First-principles data

orthorhombic Sc3InBi2O4 (Amm2, orthorhombic); r2SCAN meta-GGA (remark: doubtful: the cell and its end members may not have kept one structure); mixing enthalpy with respect to I4/mmm Sc2BiO2 and I4/mmm In2BiO2: -7.440 meV per atom